DFT results

tetragonal AgMgCa4 (P4/mmm, no. 123) | rev-vdW-DF2 (remark: doubtful: it includes the strain energy of another functional's geometry) | formation energy -0.14 eV/atom
trigonal MgRaPH (P3m1, no. 156) | DFT (r2SCAN) | electron effective mass 0.38 m_e
monoclinic Al2PtCo (P2_1, no. 4) | r2SCAN+rVV10 | magnetic moment 0.27 μB/atom
tetragonal Co3Fe (I4/mmm, no. 139), neutral oxygen interstitial defect, 32-atom supercell, Co-rich conditions | DFT (r2SCAN) | formation energy -0.38 eV
monoclinic Zn4Hg2SeTe5 (Cm, no. 8), aluminum at the mercury position (next to 2 Se and 2 Te), site fraction 1/6 | DFT (PBEsol) (remark: doubtful) | substitution energy -0.20 eV
BaPtGa (P4/nmm), (100) surface, 9.3 Å film | rev-vdW-DF2 | work function 3.02 eV
Ti2CoNiSi2 (Pmc21), (010) surface, 20.7 Å film | r2SCAN+rVV10 | density of states within about 0.2 eV of the Fermi level 0.739 states/eV per atom
trigonal RhSrO6I (P312, no. 149) | DD-RSH-CAM | calculated widest gap near the Fermi level 5.064 eV | calculated gap between filled and empty levels 5.064 eV